DFT results

* diamond cubic elemental silicon, substitutional W atom, total spin moment of 2 μB in the 0 charge state and 1 μB in the -1 charge state: DD-r²SCAN configuration-coordinate difference ΔQ between the q = 0 and q = -1 equilibrium geometries 0.59 amu^½ Å, largest shift in atomic position between the relaxed 0 and -1 charge states 0.04 angstrom
* amorphous In-Ga-Zn oxide (In:Ga:Zn = 10:1:1), O atom (neighbours In at 2.08 Å (which has 5 O), In at 2.19 Å (5 O), In at 2.21 Å (5 O), In at 2.27 Å (5 O)), defect-free, quenched sample 1, 1 eV broadening, energy scale calibrated to ZnO's measured peak: r²SCAN with half a core hole (remark: not checked against measurements; a learned potential made the glass) oxygen K-edge photoabsorption cross section at peak 1 of 2 1.14 Mb, O K-edge XAS peak cross-section (peak 2 of 2) 1.02 Mb
* single carbon solute atom on a substitutional site 3.0 Å below the (10-10) surface of ruthenium, off-site relaxation of C: rev-vdW-DF2 (remark: this method missed its lab check on pure metals) substitution energy of C for Ru (C referenced to gas-phase CH₄ minus 2 H₂, Ru to solid Ru) 4.43 eV, energy of segregation from the corresponding site 4.6 Å deep to this site (negative if favorable) -0.13 eV
* non-crystalline Si₃N₄ with 4.3 surface NH₂ and 4.3 surface NH per square nanometer, Mo(CO)6 adsorbed on a full inhibitor layer of benzotriazole (bound by benzotriazole + NH2* → C6H4N3* + NH3; 3.4 per nm²), less one molecule per cell,, 1.16 nm² supercell: r²SCAN+rVV10 (remark: one patch of a glass that a learned potential made; the slab has a lower form) shortest distance from the molecule's O to the surface's H 2.44 angstrom, z-position of the precursor Mo relative to the top heavy atom of the undisturbed layer -0.7 angstrom, q_Bader of the adsorbed molecule -0.05 e
* methylated amorphous SiO₂ with 2.8 Si-CH₃/nm² and 1.4 OH/nm² (model of SiOCH), (2,4-dimethylpentadienyl)(ethylcyclopentadienyl)ruthenium adsorbed on a full inhibitor layer of butylphosphonic acid (bound by BuPO3H2 + OH* → PC4H10O3* + H2O; 0.7 per nm²), 1.45 nm² supercell: rev-vdW-DF2//r²SCAN+rVV10 (remark: not checked against measurements; one patch of a glass that a learned potential made; the slab may have a lower form) adsorption energy of the intact molecule, negative when bound -0.77 eV
* unsupported 8-cation-layer (101) slab cleaved from ferroelectric o-HfO₂ (Pca21), c as the polar axis, uptake of 4 H₂O per surface plus transfer of 1 H⁺ from the positive to the negative surface, cell area 36 Å²: r²SCAN+rVV10 (remark: not checked against measurements) average bond length of 3-fold coordinated O at the positive polar surface 2.09 angstrom, average Bader charge of 3-fold coordinated O on the positive polar surface -1.32 e, mean bond length ⟨d⟩ between OH and its 1 cation neighbour on the face with positive bound charge 2.03 angstrom, average Bader charge of OH coordinated to 1 cation on the positively polarized surface -0.68 e, average M–OH distance for OH bridging 2 metal centers on the P+ side 2.16 angstrom, mean Bader charge of μ_2-OH on the face at the positive end of the polarization -0.68 e
* amorphous hydrogenated silicon carbide (a-SiC:H) containing 42 at.% hydrogen (Si₄₀C₄₄H₆₀ model), one CO2 molecule, bottleneck geometry for a single cell: centre to nearest atom of the empty glass 1.55 Å, shortest guest–glass separation O···H 1.92 Å: PBE0-D3(BJ) on r²SCAN+rVV10 geometries (remark: not checked against measurements; the glass is a bond-switching model; for the intact gas, which may also react with the glass) permeation energy barrier ΔE_perm (top of the easiest pathway through the glass, with the free gas as zero) 2.02 eV, percolation barrier for diffusion through the glass, measured from the deepest site 1.54 eV
* hexagonal dipalladium silicide (P-62m, no. 189), vacant Pd site, Pd sublattice, 3f sites: r²SCAN + dilute-defect thermodynamics (remark: not checked against measurements; the crystal distorts easily, so it may depend on the cell; may depend on the cell's size) low-temperature effective formation energy at exact stoichiometry 0.96 eV